Computed values

crystal	space group	case	method	remark	result	measured
Rh2O3	R-3c	+0.75% biaxial strain in the (10-10) plane	DFT (PBE)	-	unit cell dimension c 14.15 Å; D_calc 7.681 g cm⁻³; average nearest-neighbour interatomic distance 2.055 Å; shortest O–X distance (X in the first shell) 2.055 Å; maximum distance from O to its first-shell neighbors 2.095 Å; (10-10) out-of-plane strain -0.758 %	unstrained Rh2O3 (corundum type, R-3c): a = 5.11, c = 13.82 Å, density 8.09 g/cm³
hexagonal Mg2Ni	-	-	SCAN	doubtful: it includes the strain energy of another functional's geometry	formation enthalpy -0.20 eV/atom	formation enthalpy -51.9 kJ/mol
NiAs-type CrSb	P63/mmc	+1.2% biaxial strain in the (10-10) plane	WC	-	net magnetic moment μ 1.39 μB/atom	-
AuAg3In2	P-6m2	-	PBEsol+D3(BJ)	-	density of states within about 0.2 eV of the Fermi energy 0.229 states/eV per atom	-